Task: estimate the PBEsol + Landauer transport result for Sn at the Σ3 (111)[1-10] symmetric tilt grain boundary in bcc W (substituting for W, 1.44 solute atoms per nm²) (remark: the same calculation in r2SCAN missed its lab check on pure metals' clean boundaries; the functionals differ widely on the added resistance; may not be converged).
Answer: specific resistance added to the clean boundary's -0.030 fΩ m², specific resistance 1.38 fΩ m², mean electron reflection probability 56.2 % and Landauer conductance per area 0.4072 ×10¹⁵ S/m²